Simulation summary

We ran PBE+D3(BJ) on WHfS3Te [P-6m2] and found that its formation energy per atom is -0.90 eV/atom.
When ordered Hg0.4Zn0.6S0.8Se0.2 [R3m] is calculated with r2SCAN (remark: doubtful: it includes the strain energy of another functional's geometry), the formation energy per atom is -0.61 eV/atom.
When Bi2In4SeTe8 [Cm] is calculated with PBE+D3(BJ), the formation energy per atom is -0.25 eV/atom.
When V2ZnAl [P4/mmm] is calculated with SevenNet-l3i5 (machine-learned potential), the formation energy per atom is -0.12 eV/atom.
We ran PBE on CoNiSi4 [Imma] and found that its formation energy per atom is -0.45 eV/atom.
When Ca2TiNbO6 [P4/mmm] is calculated with revTPSS (remark: doubtful: it includes the strain energy of another functional's geometry), the formation energy per atom is -2.87 eV/atom.
We ran LDA on Ti2PdPt [Pmm2] (remark: doubtful: it includes the strain energy of another functional's geometry) and found that its formation energy per atom is -0.77 eV/atom.
We ran PBEsol on Pb3ZrNb2O9 [Cmmm] and found that its formation energy per atom is -2.24 eV/atom.